First-principles data

YAu₂Ga₃ [C2/m] by r2SCAN => ρ × λ (worst axis) 29.4 ×10⁻¹⁶ Ω m²